First-principles data

Task: estimate the ωB97M-V//ωB97X-D3(BJ) result for gaseous HfH2F (name: fluorodihydridohafnium) (remark: not checked against measurements).
Answer: vertical detachment energy (VDE) of the anion 0.75 eV

Q: What does DFT-LDA give for monoclinic (P21/c) ZrO2 with Ge on 12.5% of the cation sites, with the dopants filling adjacent cation planes in turn, normal to the polar phase's b axis (stress-free, Zr28Ge4O64 cell) (remark: not checked against measurements)?
A: The calculated bandgap energy (counting any defect levels) is 3.62 eV.

Task: estimate the rev-vdW-DF2 result for CN adlayer on the Mo(111) surface (1.2 nm² cell) (remark: the surface itself rearranges; at best metastable in rev-vdW-DF2; a forced packing, past saturation; lies above a mixture of thinner and denser layers in rev-vdW-DF2).
Answer: work function at a coverage of 16.6 per nm² 8.53 eV and average net Bader charge on each adsorbate at 16.6 nm^-2 -0.89 e

Q: What does r2SCAN+rVV10 give for the reaction HfCl4 → HfCl3* + Cl* on amorphous HfO2 with 6.7 OH per nm² (1.19 nm² cell) (remark: one patch of a glass that a learned potential made)?
A: The QTAIM charge of the reacting O atom at the transition state is -1.28 e and the QTAIM charge of the reacting Cl atom at the transition state is -0.71 e.